{"compound": "fluorinated monoclinic HfO2(-111) surface (18.3 F/nm²)", "system": "surface Hf atom (bonded to 6 F, and to N of the adsorbate; 0.2 Å below the adsorbate-free surface's top heavy atom) beside intact adsorbed HfCp(NMe2)3, coverage 0.76 per nm²", "method": "PBEsol ΔSCF on r2SCAN+rVV10 geometries", "remark": "its lab check passed, but had no case like this; the surface is metastable, as it has a lower form; a bond of the surface opens; less sure, as electrons probably drifted into a level that the hole pulls down; less sure for a transition metal in a compound", "ΔE_B(Hf 4f7/2) relative to the substrate line [eV]": 1.35}
{"compound": "molecular H2 at an interstitial site in a-In-Ga-O (In:Ga atomic ratio 1:2)", "system": "mean over sites beside voids", "method": "HSE06 (relaxed in HSE06)", "remark": "a learned potential made the glass; not checked against measurements", "lowest single-hop migration barrier of H2 in charge state 0 [eV]": 0.91}